Computed values

With rev-vdW-DF2, we obtain for a 2D sheet of monoclinic MoSe2Te2W (space group C2/m, no. 12) (2 ML) a calculated direct band gap of 1.237 eV.